According to r2SCAN, UMo2B6 (Immm) (no spin) has a density of 9.03 g/cm3, a cohesive energy (E_coh) of 6.45 eV/atom and a density of states at the Fermi energy of 0.60 per eV per atom.
At the PBE level, V6SnSi (Pm-3, #200) shows a density of 6.64 g/cm3, a signed distance to the hull of all other phases (positive above) of 25 meV atom⁻¹, a cohesive energy (E_coh) of 5.24 eV/atom and a density of states at the Fermi energy of 1.67 per eV per atom.
According to r2SCAN+U, Sr2CrZrO6 (Fm-3m) has a density of 5.48 g/cm3 and a signed distance to the hull of all other phases (positive above) of 24 meV atom⁻¹.
At the r2SCAN level, Cr3Zn2C (P-3m1, #164) shows a density of 6.59 g/cm3, a signed distance to the hull of all other phases (positive above) of 124 meV atom⁻¹, a cohesive energy (E_coh) of 3.44 eV/atom and a density of states at the Fermi energy of 0.44 per eV per atom.
At the r2SCAN level, SrNiGe3 (I4mm) shows a density of 6.37 g/cm3, a signed distance to the hull of all other phases (positive above) of -14 meV atom⁻¹, a cohesive energy (E_coh) of 4.08 eV/atom and a density of states at the Fermi energy of 0.34 per eV per atom.
According to r2SCAN+U, Ca2CrRuO6 (P21/m, #11) has a density of 4.94 g/cm3 and a signed distance to the hull of all other phases (positive above) of 23 meV atom⁻¹.
At the optB86b-vdW level, 4H-PbI2 (P63mc) shows a density of 6.04 g/cm3 and a signed distance to the hull of all other phases (positive above) of -630 meV atom⁻¹. When PbI2 (P-3m1) is measured, the density is 6.16 g/cm³ (specific gravity).
According to optB86b-vdW, AcCl2F (P63/mmc, #194) has a density of 5.15 g/cm3 and a signed distance to the hull of all other phases (positive above) of 45 meV atom⁻¹.